First-principles data

According to DFT-r2SCAN, a Si dangling bond (backed by three C) with added SH near the interface of SiO2 on the polar faces of 4H-SiC (at a depth of 0.8 Å in 4H-SiC, measured from interface 1 between its Si face (0001) and SiO2) (remark: one site in one model; shallow levels aren't counted; a lower structure may be missing; the passivant also bonds to other atoms) has a stable charge across the gap of 4H-SiC of 0.00 e.